DFT results

According to r2SCAN meta-GGA, Co3Pa (space group Pm-3m, no. 221) has a volume of 13.6 Å³/atom.